Simulation summary

crystal  method  d_min(O–Ta), adsorbate O to surface Ta [Å]  d_min(C–Ta), adsorbate C to surface Ta [Å]  longest O-C bond length in the adsorbate [Å]  d_O–H of the adsorbed species [Å]
COOH adsorbed on N-terminated ε-TaN(10-11)  rev-vdW-DF2  2.11  2.22  1.37  0.99